First-principles data

monoclinic ZrO2(-111) with a bridging hydroxyl coverage of 4.5 OH/nm², reaction O-H* + HfCl4 → O-HfCl3* + HCl (first ligand exchange), slab model with a 1.33 nm² lateral cell
functional: rev-vdW-DF2//r2SCAN+rVV10
remark: r2SCAN+rVV10 missed its lab check on barriers; a more strongly bound state lies off this path
E_a from the adsorbed state: 0.85 eV